DFT results

Task: estimate the B2GP-PLYP-D3(BJ)//ωB97X-D3(BJ) result for the gas-phase dissociative electron attachment e⁻ + Ga(tBu) → Ga + tBu⁻ (remark: not checked against measurements).
Answer: minimum energy thermochemically required for the reaction at 0 K 2.35 eV

Q: What does PBE0-D3(BJ)//ωB97X-D3(BJ) give for the gas-phase dissociative ionization e⁻ + IrCp2 → IrCp⁺ + Cp + 2 e⁻ (remark: not checked against measurements)?
A: The minimum energy thermochemically required for the reaction at 0 K is 11.00 eV.

Task: estimate the B2GP-PLYP-D3(BJ)//ωB97X-D3(BJ) result for the dipolar dissociation (DD) channel e⁻ + ZrCl3(OCH2CF3) → [OCH2CF3]⁻ + [ZrCl3]⁺ + e⁻ (gas phase) (remark: not checked against measurements).
Answer: minimum energy thermochemically required for the reaction at 0 K 10.46 eV

Task: estimate the B2GP-PLYP-D3(BJ)//ωB97X-D3(BJ) result for the gas-phase dissociative ionization e⁻ + Si2 → Si⁺ + Si + 2 e⁻ (parent molecule: disilicon) (remark: not checked against measurements).
Answer: minimum energy thermochemically required for the reaction at 0 K 11.20 eV

Task: estimate the B2GP-PLYP-D3(BJ)//ωB97X-D3(BJ) result for Mo(CO)5⁻ formation from gaseous Mo(CO)5(OH2) by electron-induced dipolar dissociation with loss of H2O⁺ (remark: not checked against measurements).
Answer: minimum energy thermochemically required for the reaction at 0 K 11.35 eV

Task: estimate the PBE0-D3(BJ)//ωB97X-D3(BJ) result for the gas-phase DI channel e⁻ + RhOF2 → 2e⁻ + RhF2⁺ + O (remark: not checked against measurements).
Answer: minimum energy thermochemically required for the reaction at 0 K 13.71 eV

Q: What does r2SCAN-D4//ωB97X-D3(BJ) give for the gas-phase dissociative electron attachment e⁻ + SnHI2 → SnI2⁻ + H (remark: not checked against measurements)?
A: The minimum energy thermochemically required for the reaction at 0 K is -0.66 eV.

Q: What does r2SCAN-D4//ωB97X-D3(BJ) give for the fragmentation of gaseous CF3NF2 into CF3 and NF2⁻ upon electron capture (parent molecule: pentafluoromethylamine) (remark: not checked against measurements)?
A: The minimum energy thermochemically required for the reaction at 0 K is 1.54 eV.

Q: What does PBE0-D3(BJ)//ωB97X-D3(BJ) give for the gas-phase dissociative electron attachment e⁻ + Mo(acac)2 → Mo(acac) + acac⁻ (acac: acetylacetonato) (remark: not checked against measurements; a ground state's spin is unsure)?
A: The minimum energy thermochemically required for the reaction at 0 K is 2.77 eV.

Q: What does PBE0-D3(BJ)//ωB97X-D3(BJ) give for the gas-phase dissociative electron attachment e⁻ + GaMe2(NEt2) → GaMe2 + NEt2⁻ (remark: not checked against measurements)?
A: The minimum energy thermochemically required for the reaction at 0 K is 2.64 eV.

Task: estimate the ωB97M-V//ωB97X-D3(BJ) result for the gas-phase DEA reaction ZrOF2 + e⁻ → ZrOF + F⁻ (remark: not checked against measurements).
Answer: minimum energy thermochemically required for the reaction at 0 K 3.23 eV

Q: What does PBE0-D3(BJ)//ωB97X-D3(BJ) give for Br atom elimination from CrBr4 upon gas-phase electron capture to leave the CrBr3⁻ anion (remark: not checked against measurements)?
A: The minimum energy thermochemically required for the reaction at 0 K is -1.90 eV.

Task: estimate the B2GP-PLYP-D3(BJ)//ωB97X-D3(BJ) result for the gas-phase dissociative ionization e⁻ + SiF(NMe2)3 → SiF(NMe2)2 + NMe2⁺ + 2 e⁻ (remark: not checked against measurements; a ground state's spin is unsure; the ion is taken intact, though it has a lower isomer).
Answer: minimum energy thermochemically required for the reaction at 0 K 13.13 eV

Task: estimate the r2SCAN-D4//ωB97X-D3(BJ) result for the gas-phase dissociative ionization e⁻ + Re(O)Me → ReO⁺ + CH3 + 2 e⁻ (remark: not checked against measurements; a ground state's spin is unsure).
Answer: minimum energy thermochemically required for the reaction at 0 K 11.68 eV

Q: What does B2GP-PLYP-D3(BJ)//ωB97X-D3(BJ) give for ion-pair production in the gas phase (e + SiFCl3 → SiFCl2⁺ + Cl⁻ + e) (remark: not checked against measurements)?
A: The minimum energy thermochemically required for the reaction at 0 K is 9.35 eV.

Q: What does r2SCAN-D4//ωB97X-D3(BJ) give for the gas-phase ion-pair formation e⁻ + CH2FCN → CH2F⁺ + CN⁻ + e⁻ (parent molecule: fluoroacetonitrile) (remark: not checked against measurements)?
A: The minimum energy thermochemically required for the reaction at 0 K is 10.24 eV.

Q: What does B2GP-PLYP-D3(BJ)//ωB97X-D3(BJ) give for the gas-phase dissociative ionization e⁻ + RuS2 → RuS⁺ + S + 2 e⁻ (remark: not checked against measurements; a ground state's spin is unsure)?
A: The minimum energy thermochemically required for the reaction at 0 K is 12.37 eV.

Task: estimate the CCSD(T)//ωB97X-D3(BJ) result for the gas-phase electron-impact dissociative ionization TeO2Cl2 + e⁻ → TeO2Cl⁺ (rearranged) + Cl + 2e⁻ (remark: not checked against measurements).
Answer: minimum energy thermochemically required for the reaction at 0 K 11.74 eV

Q: What does r2SCAN-D4//ωB97X-D3(BJ) give for the gas-phase ion-pair formation e⁻ + Mg(OAc) → Mg⁺ + OAc⁻ + e⁻ (remark: not checked against measurements)?
A: The minimum energy thermochemically required for the reaction at 0 K is 8.09 eV.

Task: estimate the CCSD(T)//ωB97X-D3(BJ) result for the gas-phase electron-impact dissociative ionization AlHF2 + e⁻ → H⁺ + AlF2 + 2e⁻ (remark: not checked against measurements).
Answer: minimum energy thermochemically required for the reaction at 0 K 17.27 eV

Task: estimate the CCSD(T)//ωB97X-D3(BJ) result for the gas-phase electron-impact dissociative ionization HCOOH + e⁻ → O⁺ + HOCH + 2e⁻ (parent molecule: formic acid).
Answer: minimum energy thermochemically required for the reaction at 0 K 20.97 eV

Q: What does r2SCAN-D4//ωB97X-D3(BJ) give for the gas-phase dissociative electron attachment e⁻ + Si(NMe2)2(OMe) → Si(NMe2)2 + OCH3⁻ (remark: not checked against measurements)?
A: The minimum energy thermochemically required for the reaction at 0 K is 1.56 eV.

Task: estimate the PBE0-D3(BJ)//ωB97X-D3(BJ) result for the gas-phase dissociative ionization e⁻ + Ru(Me-amd)2(CO) → Ru(Me-amd)2 + CO⁺ + 2 e⁻ (Me-amd: N,N'-dimethylacetamidinato) (remark: not checked against measurements).
Answer: minimum energy thermochemically required for the reaction at 0 K 15.86 eV

Q: What does r2SCAN-D4//ωB97X-D3(BJ) give for Sn–I bond cleavage on electron attachment to gas-phase SnI giving I⁻ and neutral Sn (remark: not checked against measurements; an atom's spin-orbit lowering may be too small)?
A: The minimum energy thermochemically required for the reaction at 0 K is -0.15 eV.